DFT results

When the gas-phase dissociative ionization e⁻ + Al(O)Me → AlMe⁺ + O + 2 e⁻ is calculated with B2GP-PLYP-D3(BJ)//ωB97X-D3(BJ) (remark: not checked against measurements), the thermodynamic threshold energy at 0 K is 12.95 eV. We ran ωB97M-V//ωB97X-D3(BJ) on the gas-phase ion-pair formation e⁻ + LaCl2 → LaCl⁺ + Cl⁻ + e⁻ (remark: not checked against measurements) and found that its thermodynamic threshold energy at 0 K is 7.22 eV. When the gas-phase dissociative ionization e⁻ + Ga(NMe2)3 → Ga(NMe2)2 + NMe2⁺ + 2 e⁻ is calculated with PBE0-D3(BJ)//ωB97X-D3(BJ) (remark: not checked against measurements; a ground state's spin is unsure; the ion is taken intact, though it has a lower isomer), the thermodynamic threshold energy at 0 K is 11.68 eV. We ran PBE0-D3(BJ)//ωB97X-D3(BJ) on the gas-phase dissociative ionization e⁻ + SnCl3(NHtBu) → SnCl3⁺ + NHtBu + 2 e⁻ (remark: not checked against measurements) and found that its thermodynamic threshold energy at 0 K is 11.43 eV. When the gas-phase dissociative ionization e⁻ + AlH(NMe2)2 → Al(NMe2)2⁺ + H + 2 e⁻ is calculated with r²SCAN-D4//ωB97X-D3(BJ) (remark: not checked against measurements), the thermodynamic threshold energy at 0 K is 9.94 eV. We ran PBE0-D3(BJ)//ωB97X-D3(BJ) on the SiF₂Cl + Cl⁺ + 2e⁻ channel in the electron ionization of gas-phase SiF₂Cl₂ (remark: not checked against measurements) and found that its thermodynamic threshold energy at 0 K is 17.78 eV. We ran CCSD(T)//ωB97X-D3(BJ) on the gas-phase dissociative ionization e⁻ + Mo(NH2) → Mo⁺ + NH2 + 2 e⁻ (remark: not checked against measurements; a structure keeps a stray imaginary mode) and found that its thermodynamic threshold energy at 0 K is 9.78 eV. We ran r²SCAN-D4//ωB97X-D3(BJ) on the gas-phase dissociative electron attachment e⁻ + Se(OH)(OMe) → Se(OH) + OCH3⁻ (remark: not checked against measurements) and found that its thermodynamic threshold energy at 0 K is 0.87 eV. When the gas-phase dissociative electron attachment e⁻ + HfCl3(Me-amd) → HfCl2(Me-amd) + Cl⁻ (Me-amd: N,N'-dimethylacetamidinato) is calculated with ωB97M-V//ωB97X-D3(BJ) (remark: not checked against measurements), the thermodynamic threshold energy at 0 K is 1.66 eV. We ran ωB97M-V//ωB97X-D3(BJ) on the gas-phase dissociative ionization e⁻ + V(O)Me → VMe + O⁺ + 2 e⁻ (remark: not checked against measurements) and found that its thermodynamic threshold energy at 0 K is 20.03 eV. We ran PBE0-D3(BJ)//ωB97X-D3(BJ) on the gas-phase dissociative ionization e⁻ + Zn(NHtBu)2 → Zn(NHtBu)⁺ + NHtBu + 2 e⁻ (remark: not checked against measurements) and found that its thermodynamic threshold energy at 0 K is 10.58 eV. We ran B2GP-PLYP-D3(BJ)//ωB97X-D3(BJ) on the gas-phase ion-pair formation e⁻ + BCl(OiPr) → B(OiPr)⁺ + Cl⁻ + e⁻ (remark: not checked against measurements) and found that its thermodynamic threshold energy at 0 K is 8.07 eV.